{"formula": "AlZn₂LiO₄", "sg": "#121", "xc": "LDA", "remark": "doubtful: it includes the strain energy of another functional's geometry", "E_f [eV atom⁻¹]": -2.33}